Calculated properties

With HSE06, we obtain for tetragonal Tl2CdSnTe4 (I-42m) a calculated band gap of 0.4 eV. With HSE06+D3(BJ), we obtain for Hf2ZrS2Se2Te2 (C2/m) a volume of 25 Å³ per atom.